Computed values

r2SCAN run on NiPdCo2 in I-4m2, no. 119, neutral cobalt vacancy (site 2 of 2), 32-atom supercell finished: N(E) within ~0.4 eV of EF = 0.860 states/eV per atom, spin polarization near the Fermi level = -69.73 %, total spin moment per cell = 37.81 μB, maximum spin magnetic moment on a single atom = 2.143 μB
r2SCAN run on InGaSb2 in P3m1 finished: elastic stiffness coefficient c44 = 21.46 GPa, Poisson's ratio (Voigt–Reuss–Hill average) = 0.261, aggregate compressional wave velocity VP = 3.814 km/s, speed of sound (shear waves, polycrystal) = 2.168 km/s, θD from the mean sound velocity = 225.9 K
HSE06+D3(BJ) run on AgNCO in P21/m, no. 11, tin-on-nitrogen substitution, 1 in every 8 substituted (remark: doubtful: it includes the strain energy of another functional's geometry) finished: substitution energy = 2.90 eV
r²SCAN+rVV10 run on Hf2TiS6 in P-31m, no. 162 finished: unit-cell parameter a = 6.162 Å, cell length c = 5.823 Å, ρ = 5.179 g/cm^3, nearest-neighbor distance averaged over all atoms = 2.466 Å, mean interlayer spacing ⟨d⟩ = 5.823 Å
HSE06 run on (1 0 0) Fe4YbGe2 surface in P42/mnm, no. 136, film 3.5 angstroms in thickness (remark: doubtful) finished: vacuum work function = 4.40 eV
BEEF-vdW run on (1 1 0) Cu2FeSc8 surface in C2/m, no. 12, film 13.4 angstroms in thickness (remark: doubtful: it includes the strain energy of another functional's geometry) finished: surface energy = 1.39 J m⁻²
r²SCAN50 run on chalcopyrite ZnSnAs2 in I-42d, Fe substituting for Sn, 1 in 10 (remark: doubtful: a hybrid seldom loses a moment, so this one has probably kept a false state from its start) finished: total spin moment per cell = 0.000 μB, maximum spin magnetic moment on a single atom = 3.488 μB
r2SCAN run on (1 0 0) Mg2SSe surface in Pmmn, no. 59, film 3.8 angstroms in thickness finished: surface energy = 0.65 J m⁻²